Computed values

A substitutional Zn impurity at the Ga site (Zn$_\text{Ga}$) in GaAlAsBi (space group R3m, rhombohedral) (site fraction 1/7) was studied in GGA-PBE (remark: doubtful: it includes the strain energy of another functional's geometry), where its substitution energy equals 0.06 eV.

W substituting for Ti in HfTiSi4 (space group F222) (1 in 6) was studied in PET-MAD-S 1.6 (machine-learned potential), where its substitution energy equals 0.85 eV.

A substitutional Sn impurity at the P site (Sn$_\text{P}$) in In$_{4}$AsP$_{3}$ (space group P$\bar{4}$3m, cubic) (site fraction 1/12) was studied in r²SCAN, where its substitution energy equals 1.82 eV.

P substituting for Si (site 6 of 7) in Si7Ge6Sn (space group Cm) (1 in 21) was studied in r²SCAN (remark: doubtful: it includes the strain energy of another functional's geometry), where its substitution energy equals 0.65 eV.

A substitutional Sn impurity at the Al site (Sn$_\text{Al}$) in GaAlAsSb (space group P3m1, trigonal) (site fraction 1/9) was studied in SCAN (remark: doubtful: it includes the strain energy of another functional's geometry), where its substitution energy equals 1.13 eV.

Within GGA-PBE, a substitutional Se impurity at the Te site (Se$_\text{Te}$) in MgCdTe$_{2}$ (space group P$\bar{4}$m2, tetragonal) (site fraction 1/16) is found to have a substitution energy of -0.46 eV.

Within PBE+D3(BJ), a substitutional Br impurity at the Se site (Br$_\text{Se}$) (site 5 of 8) in TaWMo$_{2}$Se$_{8}$ (space group P3m1, trigonal) (site fraction 1/24) is found to have a substitution energy of -0.47 eV.

A substitutional P impurity at the Ge site (P$_\text{Ge}$) in SiGe (space group P3m1, trigonal) (site fraction 1/18) was studied in GGA-PBEsol (remark: doubtful), where its substitution energy equals 0.14 eV.

A substitutional C impurity at the N site (C$_\text{N}$) (next to 3 Al and 1 Ga) in Ga$_{5}$AlN$_{3}$P$_{3}$ (space group P3m1, trigonal) (site fraction 1/9) was studied in revPBE (remark: doubtful: it includes the strain energy of another functional's geometry), where its substitution energy equals 1.69 eV.

Within PET-OMat-S (machine-learned potential), Au substituting for Ru (next to 5 Pd, 3 Re and 4 Ru) in Re2Ru3Pd3 (space group P-1) (1 in 12) is found to have a substitution energy of 0.34 eV.

Within PET-MAD-S 1.6 (machine-learned potential), a substitutional Ti impurity at the Nb site (Ti$_\text{Nb}$) in Ta$_{2}$NbC$_{3}$ (space group P$\bar{3}$m1, trigonal) (site fraction 1/4) is found to have a substitution energy of -0.96 eV.

Within GGA-PBEsol, a substitutional O impurity at the C site (O$_\text{C}$) in TaNbC$_{2}$ (space group R$\bar{3}$m, rhombohedral) (site fraction 1/14) is found to have a substitution energy of -2.75 eV.

Within GGA-PBEsol, a substitutional Al impurity at the Ga site (Al$_\text{Ga}$) (site 3 of 5) in In$_{3}$Ga$_{5}$N$_{8}$ (space group P3m1, trigonal) (site fraction 1/15) is found to have a substitution energy of -1.68 eV.

Within PBE+D3(BJ), a substitutional Nb impurity at the Mo site (Nb$_\text{Mo}$) (next to 6 S) in MoSSe (space group P$\bar{6}$m2, hexagonal) (site fraction 1/8) is found to have a substitution energy of -0.79 eV.

Within revTPSS, a substitutional As impurity at the S site (As$_\text{S}$) in cadmium sulphide (space group I$\bar{4}$m2, tetragonal) (biaxial ε$_{∥}$ = -0.5% on (001), doping level 1/16) (remark: doubtful: it includes the strain energy of another functional's geometry) is found to have a substitution energy of 2.38 eV.

Within GGA-PBEsol, N substituting for O in KTaO3 (space group Pm-3m) (1 in 24) is found to have a substitution energy of 5.30 eV.

Within PBE+D3(BJ), a substitutional Br impurity at the S site (Br$_\text{S}$) in In$_{2}$Ga$_{2}$SSe$_{3}$ (space group P3m1, trigonal) (site fraction 1/4) is found to have a substitution energy of 0.70 eV.

A substitutional Ni impurity at the Cu site (Ni$_\text{Cu}$) in copper disulfide (space group Pa$\bar{3}$, cubic) (site fraction 1/8) was studied in PET-OMat-S (machine-learned potential), where its substitution energy equals -0.61 eV.

A substitutional Zr impurity at the Ti site (Zr$_\text{Ti}$) in HfTiCl$_{8}$ (space group P2, monoclinic) (site fraction 1/4) was studied in LDA (remark: doubtful: it includes the strain energy of another functional's geometry), where its substitution energy equals -1.02 eV.

A substitutional Ge impurity at the Si site (Ge$_\text{Si}$) (next to 4 Si and 4 Ti) in ZrTi$_{3}$Si$_{8}$ (space group Amm2, orthorhombic) (site fraction 1/24) was studied in PET-OMat-S (machine-learned potential), where its substitution energy equals 0.26 eV.

A substitutional Mo impurity at the W site (Mo$_\text{W}$) (site 2 of 2) in TaNbW$_{2}$S$_{8}$ (space group Pmm2, orthorhombic) (site fraction 1/4) was studied in rev-vdW-DF2 (remark: doubtful: it includes the strain energy of another functional's geometry), where its substitution energy equals -0.09 eV.

S substituting for N (next to 2 Ge and 1 Si) in Ge3Si3N8 (space group P-6) (1 in 16) was studied in MACE-MPA-0 (machine-learned potential), where its substitution energy equals 2.43 eV.

Within SCAN, a substitutional Ti impurity at the Mg site (Ti$_\text{Mg}$) in cubic Laves phase MgZn$_{2}$ (site fraction 1/8) (remark: doubtful: it includes the strain energy of another functional's geometry) is found to have a substitution energy of -0.16 eV.

A substitutional B impurity at the Si site (B$_\text{Si}$) (site 1 of 2) in GeSi$_{3}$O$_{8}$ (space group P2/m, monoclinic) (site fraction 1/12) was studied in PBE+D3 (remark: doubtful: it includes the strain energy of another functional's geometry), where its substitution energy equals 5.16 eV.